{"formula": "single Ru adatom on the Cu(100) surface alloy with 25 at.% Cr in the outermost layer", "xc": "RPBE", "remark": "the same calculation in r2SCAN+rVV10 missed its lab check on metal adatoms; functionals disagree on its spin; the added element's arrangement is assumed", "E_ads (vs. isolated atom, negative = bound) [eV]": -4.076}